{"formula": "HfTiW2O10", "sg": "Pmm2", "xc": "GGA-PBEsol", "formation energy per atom [eV/atom]": -2.60}
{"formula": "orthorhombic BC2N", "sg": "P2221, No. 17", "case": "-1.6% equibiaxial strain in (010)", "xc": "PET-MAD-S 1.6 (machine-learned potential)", "volume per atom [Å³ per atom]": 5.7}